According to PET-OMat-S (machine-learned potential), orthorhombic Cu1 La2 Si1 (space group Pmm2) has a volume of 23.9 Å³/atom. At the BEEF-vdW level, CaZnO2 (space group P3121) shows a volume of 14.5 Å³/atom. According to r2SCAN meta-GGA, Hg2SnPbAs4 (space group I-42m) has a volume of 29.3 Å³/atom. At the r2SCAN meta-GGA level, hexagonal In1 Mn1 O3 (space group P6_3/mmc) (P = 3 GPa) shows a volume of 11.5 Å³/atom. According to SCAN+rVV10, monoclinic S2 Se2 Te2 Zr3 (space group C2/m) has a volume of 27.2 Å³/atom. According to MS-B86bl, tetragonal N3 Y1 Zr2 (space group I4/mmm) (+1% (001) biaxial strain) has a volume of 13.1 Å³/atom. At the PET-OMAD-S (machine-learned potential) level, rhombohedral Nb5 V2 (space group R-3m) shows a volume of 16.3 Å³/atom. According to HSE06 hybrid DFT, La2AlGe (space group Amm2) has a volume of 28.0 Å³/atom.